Within DD-r2SCAN, the O–H complex (O_C–H_i) in 4H-SiC (at a hexagonal (h) C lattice site, total spin moment 0 μB in the +3 charge state and 1 μB in the +2 charge state) (remark: one charge is never the lowest (negative U); the pair isn't bound at some charges; such values missed their lab check) is found to have a structural relaxation energy of the q = +3 state from the atomic positions of the q = +2 state of 0.96 eV and a structural relaxation energy of the q = +2 state from the atomic positions of the q = +3 state of 0.84 eV. Within HSE06, Nb on Cd's site in zinc-blende CdTe in F-43m (net spin 1 μB at charge +2 and 2 μB at charge +1) (remark: such values missed their lab check) is found to have a structural relaxation energy of the q = +2 state from the atomic positions of the q = +1 state of 0.26 eV, a Huang–Rhys S of the final charge state +2 after a vertical transition at the geometry of charge state +1 of 18, an effective phonon energy at charge +2, +2/+1 configuration coordinate of 14 meV, a structural relaxation energy of the q = +1 state from the atomic positions of the q = +2 state of 0.28 eV, a Huang–Rhys S of the final charge state +1 after a vertical transition at the geometry of charge state +2 of 18 and an effective phonon energy at charge +1, +2/+1 configuration coordinate of 15 meV. Within r2SCAN, Au substituting for Ge in rutile GeO2 (total magnetic moment 1 μB for q = 0 and 2 μB for q = -1) (remark: such values missed their lab check) is found to have a structural relaxation energy of the q = 0 state from the atomic positions of the q = -1 state of 0.99 eV, a Huang–Rhys S of the final charge state 0 after a vertical transition at the geometry of charge state -1 of 14, an effective phonon energy at charge 0, 0/-1 configuration coordinate of 66 meV, a structural relaxation energy of the q = -1 state from the atomic positions of the q = 0 state of 1.09 eV, a Huang–Rhys S of the final charge state -1 after a vertical transition at the geometry of charge state 0 of 16 and an effective phonon energy at charge -1, 0/-1 configuration coordinate of 64 meV. Within HSE06, Mn substituting for Al in w-AlN (total magnetic moment 2 μB for q = +2 and 3 μB for q = +1) (remark: such values missed their lab check) is found to have a structural relaxation energy of the q = +2 state from the atomic positions of the q = +1 state of 0.78 eV, a Huang–Rhys S of the final charge state +2 after a vertical transition at the geometry of charge state +1 of 10, an effective phonon energy at charge +2, +2/+1 configuration coordinate of 67 meV, a structural relaxation energy of the q = +1 state from the atomic positions of the q = +2 state of 0.89 eV, a Huang–Rhys S of the final charge state +1 after a vertical transition at the geometry of charge state +2 of 12 and an effective phonon energy at charge +1, +2/+1 configuration coordinate of 67 meV. Within DD-r2SCAN, Ga on Si's site next to Sn on Si's site in diamond cubic Si in Fd-3m (net spin 1 μB at charge 0 and 0 μB at charge -1) (remark: the pair isn't bound at some charges; from an extrapolated curve; such values missed their lab check) is found to have a structural relaxation energy of the q = 0 state from the atomic positions of the q = -1 state of 0.10 eV and a Huang–Rhys S of the final charge state 0 after a vertical transition at the geometry of charge state -1 of 4.5. Within r2SCAN, a Si-on-Hf antisite in HfSiO4 in I4_1/amd, no. 141 (total magnetic moment 1 μB for q = -1 and 0 μB for q = -2) (remark: such values missed their lab check) is found to have a structural relaxation energy of the q = -1 state from the atomic positions of the q = -2 state of 1.52 eV, a Huang–Rhys S of the final charge state -1 after a vertical transition at the geometry of charge state -2 of 28, an effective phonon energy at charge -1, -1/-2 configuration coordinate of 48 meV, a structural relaxation energy of the q = -2 state from the atomic positions of the q = -1 state of 1.38 eV, a Huang–Rhys S of the final charge state -2 after a vertical transition at the geometry of charge state -1 of 31 and an effective phonon energy at charge -2, -1/-2 configuration coordinate of 38 meV. Within HISS, Ge on Si's site next to interstitial Na in α-quartz SiO2 in P3221 (net spin 1 μB at charge 0 and 0 μB at charge -1, in a metastable form at charge 0) (remark: it has rearranged away from the named sites; one charge is never the lowest (negative U); such values missed their lab check) is found to have a structural relaxation energy of the q = 0 state from the atomic positions of the q = -1 state of 1.43 eV, a Huang–Rhys S of the final charge state 0 after a vertical transition at the geometry of charge state -1 of 38, an effective phonon energy at charge 0, 0/-1 configuration coordinate of 31 meV, a structural relaxation energy of the q = -1 state from the atomic positions of the q = 0 state of 1.52 eV, a Huang–Rhys S of the final charge state -1 after a vertical transition at the geometry of charge state 0 of 40 and an effective phonon energy at charge -1, 0/-1 configuration coordinate of 32 meV. The N–vacancy complex (N_O–V_In) in bixbyite In2O3 (indium site having 6 oxygen neighbours, mean distance 2.19 Å, excess of spin-up over spin-down worth 1 μB at charge +1 and 2 μB at charge 0, charge +1 relaxed to a metastable form) was studied in HISS (remark: one charge is never the lowest (negative U); such values missed their lab check), where its structural relaxation energy of the q = +1 state from the atomic positions of the q = 0 state equals 1.62 eV, its Huang–Rhys S of the final charge state +1 after a vertical transition at the geometry of charge state 0 equals 59, its effective phonon energy at charge +1, +1/0 configuration coordinate equals 25 meV, its structural relaxation energy of the q = 0 state from the atomic positions of the q = +1 state equals 1.76 eV, its Huang–Rhys S of the final charge state 0 after a vertical transition at the geometry of charge state +1 equals 58 and its effective phonon energy at charge 0, +1/0 configuration coordinate equals 28 meV. Within HSE06, the Al–vacancy complex (Al_Zn–V_Zn) in ZnGaInO4 in P2/m, no. 10 (ordered-cation model, N↑ − N↓ equivalent to 1 μB at q = 0 and 0 μB at q = -1) (remark: one charge is never the lowest (negative U); such values missed their lab check) is found to have a structural relaxation energy of the q = 0 state from the atomic positions of the q = -1 state of 0.83 eV, a Huang–Rhys S of the final charge state 0 after a vertical transition at the geometry of charge state -1 of 29, an effective phonon energy at charge 0, 0/-1 configuration coordinate of 22 meV, a structural relaxation energy of the q = -1 state from the atomic positions of the q = 0 state of 1.41 eV, a Huang–Rhys S of the final charge state -1 after a vertical transition at the geometry of charge state 0 of 40 and an effective phonon energy at charge -1, 0/-1 configuration coordinate of 32 meV. A vacancy of O in theta-Al2O3 in C2/m (on the O site with 3 Al neighbours at a mean 1.79 Å, net spin 1 μB at charge +1 and 0 μB at charge 0, in a metastable form at charge +1) was studied in r2SCAN (remark: one charge is never the lowest (negative U); such values missed their lab check), where its structural relaxation energy of the q = +1 state from the atomic positions of the q = 0 state equals 1.46 eV, its Huang–Rhys S of the final charge state +1 after a vertical transition at the geometry of charge state 0 equals 27, its effective phonon energy at charge +1, +1/0 configuration coordinate equals 46 meV, its structural relaxation energy of the q = 0 state from the atomic positions of the q = +1 state equals 1.54 eV, its Huang–Rhys S of the final charge state 0 after a vertical transition at the geometry of charge state +1 equals 26 and its effective phonon energy at charge 0, +1/0 configuration coordinate equals 51 meV. N on O's site in hexagonal La2O3 in P-3m1 (net spin 0 μB at charge +7 and 1 μB at charge +6, in a metastable form at charge +6) was studied in HSE06 (remark: it has rearranged away from the named sites; one charge is never the lowest (negative U); an unsure charge correction; such values missed their lab check), where its structural relaxation energy of the q = +7 state from the atomic positions of the q = +6 state equals 1.16 eV, its Huang–Rhys S of the final charge state +7 after a vertical transition at the geometry of charge state +6 equals 61, its effective phonon energy at charge +7, +7/+6 configuration coordinate equals 15 meV, its structural relaxation energy of the q = +6 state from the atomic positions of the q = +7 state equals 1.16 eV, its Huang–Rhys S of the final charge state +6 after a vertical transition at the geometry of charge state +7 equals 60 and its effective phonon energy at charge +6, +7/+6 configuration coordinate equals 15 meV. Within DD-r2SCAN, C substituting for B in h-BN in P6_3/mmc, no. 194 (total magnetic moment 1 μB for q = 0 and 0 μB for q = -1) (remark: such values missed their lab check) is found to have a structural relaxation energy of the q = 0 state from the atomic positions of the q = -1 state of 1.03 eV, a Huang–Rhys S of the final charge state 0 after a vertical transition at the geometry of charge state -1 of 25, an effective phonon energy at charge 0, 0/-1 configuration coordinate of 37 meV, a structural relaxation energy of the q = -1 state from the atomic positions of the q = 0 state of 0.67 eV, a Huang–Rhys S of the final charge state -1 after a vertical transition at the geometry of charge state 0 of 11 and an effective phonon energy at charge -1, 0/-1 configuration coordinate of 55 meV. La on Hf's site next to interstitial Cu in monoclinic HfO2 in P21/c (net spin 0 μB at charge 0 and 1 μB at charge -1, in a metastable form at charge 0) was studied in HSE06 (remark: one charge is never the lowest (negative U); such values missed their lab check), where its structural relaxation energy of the q = 0 state from the atomic positions of the q = -1 state equals 1.27 eV, its Huang–Rhys S of the final charge state 0 after a vertical transition at the geometry of charge state -1 equals 33, its effective phonon energy at charge 0, 0/-1 configuration coordinate equals 33 meV and its effective phonon energy at charge -1, 0/-1 configuration coordinate equals 30 meV. Cu substituting for Ti in tetragonal TiSrO3 (total magnetic moment 2 μB for q = -1 and 1 μB for q = -2) was studied in r2SCAN (remark: depends on the cell's size; may include a distortion of the host itself; such values missed their lab check), where its structural relaxation energy of the q = -1 state from the atomic positions of the q = -2 state equals 0.80 eV, its Huang–Rhys S of the final charge state -1 after a vertical transition at the geometry of charge state -2 equals 30, its effective phonon energy at charge -1, -1/-2 configuration coordinate equals 19 meV, its structural relaxation energy of the q = -2 state from the atomic positions of the q = -1 state equals 0.84 eV, its Huang–Rhys S of the final charge state -2 after a vertical transition at the geometry of charge state -1 equals 30 and its effective phonon energy at charge -2, -1/-2 configuration coordinate equals 20 meV. Within DD-r2SCAN, the Al–vacancy complex (Al_Ga–V_O) in monoclinic Ga2O3 (O site with 3 Ga neighbours at a mean 1.91 Å and Ga site with 6 O neighbours at a mean 2.00 Å, magnetic moment 0 μ_B at q = +2 and 1 μ_B at q = +1, metastable configuration at q = +2) (remark: one charge is never the lowest (negative U); the pair isn't bound at some charges; from an extrapolated curve; such values missed their lab check) is found to have a structural relaxation energy of the q = +1 state from the atomic positions of the q = +2 state of 2.34 eV. Tc substituting for Zn in wurtzite ZnO in P6_3mc, no. 186 (net magnetization 3 μB (q = +2), 4 μB (q = +1), metastable geometry for q = +2) was studied in HSE06 (remark: such values missed their lab check), where its structural relaxation energy of the q = +2 state from the atomic positions of the q = +1 state equals 1.15 eV, its Huang–Rhys S of the final charge state +2 after a vertical transition at the geometry of charge state +1 equals 29, its effective phonon energy at charge +2, +2/+1 configuration coordinate equals 36 meV, its effective phonon energy at charge +1, +2/+1 configuration coordinate equals 33 meV and its photoluminescence linewidth at 0 K for recombination of a valence-band hole with the defect in charge state +1 equals 0.47 eV. A N interstitial in monoclinic ZrO2 (total magnetic moment 0 μB for q = -1 and 1 μB for q = -2) was studied in HSE06 (remark: a lower electronic state was found; one charge is never the lowest (negative U); such values missed their lab check), where its structural relaxation energy of the q = -1 state from the atomic positions of the q = -2 state equals 3.29 eV. The As–Bi complex (As_Ge–Bi_Ge) in diamond-cubic Ge (total magnetic moment 0 μB for q = +2 and 1 μB for q = +1) was studied in HISS (remark: one charge is never the lowest (negative U); the pair isn't bound at some charges; such values missed their lab check), where its structural relaxation energy of the q = +2 state from the atomic positions of the q = +1 state equals 0.18 eV, its Huang–Rhys S of the final charge state +2 after a vertical transition at the geometry of charge state +1 equals 13, its effective phonon energy at charge +2, +2/+1 configuration coordinate equals 14 meV, its effective phonon energy at charge +1, +2/+1 configuration coordinate equals 11 meV and its photoluminescence linewidth at 0 K for recombination of a valence-band hole with the defect in charge state +1 equals 0.13 eV. Within HSE06, Pt substituting for Mg in MgO in Fm-3m, no. 225 (total magnetic moment 1 μB for q = +1 and 2 μB for q = 0) (remark: a lower electronic state was found; such values missed their lab check) is found to have a structural relaxation energy of the q = +1 state from the atomic positions of the q = 0 state of 1.60 eV, a Huang–Rhys S of the final charge state +1 after a vertical transition at the geometry of charge state 0 of 23, an effective phonon energy at charge +1, +1/0 configuration coordinate of 66 meV, a structural relaxation energy of the q = 0 state from the atomic positions of the q = +1 state of 1.76 eV, a Huang–Rhys S of the final charge state 0 after a vertical transition at the geometry of charge state +1 of 26 and an effective phonon energy at charge 0, +1/0 configuration coordinate of 63 meV. Within HSE06, the Hf–vacancy complex (Hf_Si–V_N) in β-Si3N4 (nitrogen site having 3 silicon neighbours, mean distance 1.73 Å, excess of spin-up over spin-down worth 0 μB at charge -1 and 1 μB at charge -2, charge -2 relaxed to a metastable form) (remark: such values missed their lab check) is found to have a structural relaxation energy of the q = -1 state from the atomic positions of the q = -2 state of 0.66 eV, a Huang–Rhys S of the final charge state -1 after a vertical transition at the geometry of charge state -2 of 12, an effective phonon energy at charge -1, -1/-2 configuration coordinate of 44 meV, a structural relaxation energy of the q = -2 state from the atomic positions of the q = -1 state of 0.64 eV, a Huang–Rhys S of the final charge state -2 after a vertical transition at the geometry of charge state -1 of 11 and an effective phonon energy at charge -2, -1/-2 configuration coordinate of 44 meV. Within HSE06, the F–Sc complex (F_N–Sc_Ga) in hexagonal GaN (total magnetic moment 1 μB for q = +1 and 0 μB for q = 0) (remark: one charge is never the lowest (negative U); it has rearranged away from the named sites; such values missed their lab check) is found to have a structural relaxation energy of the q = +1 state from the atomic positions of the q = 0 state of 1.29 eV, a Huang–Rhys S of the final charge state +1 after a vertical transition at the geometry of charge state 0 of 54, an effective phonon energy at charge +1, +1/0 configuration coordinate of 22 meV, a structural relaxation energy of the q = 0 state from the atomic positions of the q = +1 state of 0.95 eV, a Huang–Rhys S of the final charge state 0 after a vertical transition at the geometry of charge state +1 of 39 and an effective phonon energy at charge 0, +1/0 configuration coordinate of 22 meV. Co substituting for Ti in anatase (TiO2) (total magnetic moment 4 μB for q = -1 and 3 μB for q = -2) was studied in DD-r2SCAN (remark: such values missed their lab check), where its structural relaxation energy of the q = -1 state from the atomic positions of the q = -2 state equals 0.87 eV, its Huang–Rhys S of the final charge state -1 after a vertical transition at the geometry of charge state -2 equals 14, its effective phonon energy at charge -1, -1/-2 configuration coordinate equals 55 meV, its structural relaxation energy of the q = -2 state from the atomic positions of the q = -1 state equals 0.84 eV, its Huang–Rhys S of the final charge state -2 after a vertical transition at the geometry of charge state -1 equals 14 and its effective phonon energy at charge -2, -1/-2 configuration coordinate equals 51 meV. A Ga-on-As antisite in zincblende GaAs in F-43m, no. 216 (total magnetic moment 0 μB for q = 0 and 1 μB for q = -1) was studied in HSE06 (remark: the spin is unsure; such values missed their lab check), where its structural relaxation energy of the q = 0 state from the atomic positions of the q = -1 state equals 0.20 eV, its Huang–Rhys S of the final charge state 0 after a vertical transition at the geometry of charge state -1 equals 16, its effective phonon energy at charge 0, 0/-1 configuration coordinate equals 12 meV, its structural relaxation energy of the q = -1 state from the atomic positions of the q = 0 state equals 0.44 eV, its Huang–Rhys S of the final charge state -1 after a vertical transition at the geometry of charge state 0 equals 21 and its effective phonon energy at charge -1, 0/-1 configuration coordinate equals 20 meV. Within DD-r2SCAN, Mg on C's site next to a vacancy of C in C in Fd-3m (net spin 3 μB at charge -1 and 2 μB at charge -2) (remark: the spin is unsure; such values missed their lab check) is found to have a structural relaxation energy of the q = -1 state from the atomic positions of the q = -2 state of 0.12 eV, a Huang–Rhys S of the final charge state -1 after a vertical transition at the geometry of charge state -2 of 1.6, an effective phonon energy at charge -1, -1/-2 configuration coordinate of 77 meV, a structural relaxation energy of the q = -2 state from the atomic positions of the q = -1 state of 0.12 eV, a Huang–Rhys S of the final charge state -2 after a vertical transition at the geometry of charge state -1 of 1.6 and an effective phonon energy at charge -2, -1/-2 configuration coordinate of 77 meV.